- Ge₂Si₅C (P3m1, No. 156), neutral antisite Ge on the Si sublattice (Ge_Si) (site 2 of 5), 32-atom supercell: DFT (r2SCAN) average outward breathing displacement of the defect's nearest neighbours 0.029 Å, maximum host-atom displacement 0.045 Å
- ZrTi₂Sn₂S₁₀ (P3m1, No. 156), neutral antisite Zr on the Ti sublattice (Zr_Ti) (site 2 of 2), 45-atom supercell: r2SCAN+D3(BJ) average outward breathing displacement of the defect's nearest neighbours 0.099 Å, maximum host-atom displacement 0.099 Å
- WTlOBr₄ (C2/m, No. 12), neutral O vacancy (V_O), 28-atom supercell: r2SCAN+rVV10 average outward breathing displacement of the defect's nearest neighbours 0.192 Å, maximum host-atom displacement 0.356 Å
- Ba₂SrAg₂ (P4/mbm, No. 127), neutral antisite Sr on the Ba sublattice (Sr_Ba), 30-atom supercell: DFT (r2SCAN) average outward breathing displacement of the defect's nearest neighbours -0.055 Å, maximum host-atom displacement 0.064 Å
- Sc₂PbHfO₆ (R3, No. 146), neutral antisite Hf on the Pb sublattice (Hf_Pb), 40-atom supercell: hybrid DFT (HSE06) average outward breathing displacement of the defect's nearest neighbours -0.281 Å, maximum host-atom displacement 0.394 Å
- ordered Cd₀.₆Zn₀.₄Se₀.₈Te₀.₂ (Imm2, No. 44), neutral antisite Te on the Cd sublattice (Te_Cd) (next to 2 Se and 2 Te), 30-atom supercell: DFT (r2SCAN) average outward breathing displacement of the defect's nearest neighbours 0.051 Å, maximum host-atom displacement 0.366 Å
- Zr3PdNi3As4 (Pm), neutral As vacancy (next to 2 Ni, 2 Pd and 3 Zr), 33-atom cell: DFT (r2SCAN) average outward breathing displacement of the defect's nearest neighbours -0.067 Å, maximum host-atom displacement 0.462 Å
- PtBr₂I₂ (P1̄, No. 2), neutral Br vacancy (V_Br) (site 2 of 2), 30-atom supercell: r2SCAN+D3(BJ) average outward breathing displacement of the defect's nearest neighbours 0.074 Å, maximum host-atom displacement 0.186 Å
- ordered Sn₀.₂₅Ge₀.₇₅Te (Pm, No. 6), neutral antisite Sn on the Te sublattice (Sn_Te) (site 4 of 4), 32-atom supercell: r2SCAN+rVV10 average outward breathing displacement of the defect's nearest neighbours -0.134 Å, maximum host-atom displacement 0.162 Å
- Ba₂MnS₃ (Pnma, No. 62), neutral Mn vacancy (V_Mn), 48-atom supercell: DFT (r2SCAN) (remark: not the ground state) average outward breathing displacement of the defect's nearest neighbours 0.271 Å, maximum host-atom displacement 0.314 Å
- Pt₂Te₃ (R3̄c, No. 167), neutral Te vacancy (V_Te), 30-atom supercell: DFT (r2SCAN) average outward breathing displacement of the defect's nearest neighbours 0.036 Å, maximum host-atom displacement 0.171 Å
- TaWMo₁₄ (P4/mmm, No. 123), neutral antisite Ta on the Mo sublattice (Ta_Mo) (site 2 of 5), 32-atom supercell: DFT (r2SCAN) average outward breathing displacement of the defect's nearest neighbours 0.023 Å, maximum host-atom displacement 0.023 Å
- Mo₃SnS₅Se₃ (P3m1, No. 156), neutral antisite Sn on the S sublattice (Sn_S) (site 1 of 5), 36-atom supercell: r2SCAN+D3(BJ) average outward breathing displacement of the defect's nearest neighbours 0.147 Å, maximum host-atom displacement 0.206 Å
- HfNb₃WC₅ (R3m, No. 160), neutral C vacancy (V_C) (site 4 of 5), 40-atom supercell: DFT (r2SCAN) average outward breathing displacement of the defect's nearest neighbours 0.036 Å, maximum host-atom displacement 0.068 Å
- In₃Al₃P₂As₄ (C222, No. 21), neutral antisite As on the Al sublattice (As_Al) (next to 4 As), 24-atom supercell: DFT (r2SCAN) average outward breathing displacement of the defect's nearest neighbours 0.131 Å, maximum host-atom displacement 0.149 Å
- Ga₇PAs₆ (Cm, No. 8), neutral As vacancy (V_As) (site 2 of 6), 28-atom supercell: DFT (r2SCAN) average outward breathing displacement of the defect's nearest neighbours -0.197 Å, maximum host-atom displacement 0.619 Å
- Zr₂BTe (P6₃/mmc, No. 194), neutral Te vacancy (V_Te), 32-atom supercell: DFT (r2SCAN) average outward breathing displacement of the defect's nearest neighbours -0.013 Å, maximum host-atom displacement 0.061 Å
- USb (Fm-3m), neutral U-on-Sb antisite, 32-atom cell: DFT (PBEsol) average outward breathing displacement of the defect's nearest neighbours -0.491 Å, maximum host-atom displacement 0.491 Å
- NbCo2Sn (Pmma), neutral Nb vacancy (14-fold site), 32-atom cell: DFT (PBEsol) average outward breathing displacement of the defect's nearest neighbours 0.040 Å, maximum host-atom displacement 0.512 Å
- AgCuGa (P6̄m2, No. 187), neutral antisite Ag on the Cu sublattice (Ag_Cu), 36-atom supercell: DFT (r2SCAN) average outward breathing displacement of the defect's nearest neighbours 0.066 Å, maximum host-atom displacement 0.098 Å
- CeAl₂Ge₂ (P3̄m1, No. 164), neutral Al vacancy (V_Al), 30-atom supercell: DFT (PBEsol) average outward breathing displacement of the defect's nearest neighbours -0.016 Å, maximum host-atom displacement 0.172 Å
- ScZn₂Ge (P4/mmm, No. 123), neutral Sc vacancy (V_Sc), 32-atom supercell: DFT (r2SCAN) average outward breathing displacement of the defect's nearest neighbours -0.133 Å, maximum host-atom displacement 0.180 Å
- Zr₂CN (P3m1, No. 156), neutral C vacancy (V_C) (site 3 of 3), 36-atom supercell: DFT (r2SCAN) average outward breathing displacement of the defect's nearest neighbours 0.105 Å, maximum host-atom displacement 0.114 Å
- Ru₆Pt (C2/m, No. 12), neutral Pt vacancy (V_Pt), 35-atom supercell: DFT (r2SCAN) average outward breathing displacement of the defect's nearest neighbours -0.051 Å, maximum host-atom displacement 0.079 Å
- Ag₁₂In₆Sn (R3̄, No. 148), neutral antisite Sn on the Ag sublattice (Sn_Ag) (10-fold site), 38-atom supercell: DFT (r2SCAN) average outward breathing displacement of the defect's nearest neighbours 0.077 Å, maximum host-atom displacement 0.198 Å
- Au₄In₃Sn₃Sb₂ (Cm, No. 8), neutral antisite Sn on the Au sublattice (Sn_Au) (next to 5 In and 3 Sb), 36-atom supercell: DFT (PBEsol) average outward breathing displacement of the defect's nearest neighbours 0.144 Å, maximum host-atom displacement 0.168 Å
- TiNi2Si2 (I4/mmm), neutral Ni vacancy, 25-atom cell: DFT (r2SCAN) average outward breathing displacement of the defect's nearest neighbours -0.187 Å, maximum host-atom displacement 0.191 Å
- Mg₄Au₅Al (P4/mmm, No. 123), neutral Au vacancy (V_Au) (site 1 of 3), 40-atom supercell: DFT (r2SCAN) average outward breathing displacement of the defect's nearest neighbours -0.056 Å, maximum host-atom displacement 0.079 Å
- AgNi₂GaF₈ (Cmmm, No. 65), neutral F vacancy (V_F) (2-fold site), 24-atom supercell: DFT (r2SCAN) average outward breathing displacement of the defect's nearest neighbours -0.059 Å, maximum host-atom displacement 0.985 Å
- Sc₂RuNi (Fm3̄m, No. 225), neutral Ni vacancy (V_Ni), 32-atom supercell: DFT (r2SCAN) average outward breathing displacement of the defect's nearest neighbours -0.023 Å, maximum host-atom displacement 0.033 Å
- HfSnPtSe6 (Cm), neutral Se vacancy (next to 1 Hf and 2 Sn), 27-atom cell: r2SCAN+D3(BJ) average outward breathing displacement of the defect's nearest neighbours 0.002 Å, maximum host-atom displacement 0.610 Å
- perovskite CsCaH₃, neutral H vacancy (V_H), 40-atom supercell: DFT (r2SCAN) average outward breathing displacement of the defect's nearest neighbours 0.033 Å, maximum host-atom displacement 0.034 Å